Task: estimate the DFT-r2SCAN result for dimolybdenum nitride (P63/mmc).
Answer: formation energy per atom -0.34 eV/atom
Experimentally, Mo2N (phase not stated) has a formation enthalpy of -19.5 kcal/mol (298.15 K, combustion calorimetry).

Task: estimate the DFT-r2SCAN result for BiFePd6 (Fm-3m).
Answer: formation energy per atom -0.16 eV/atom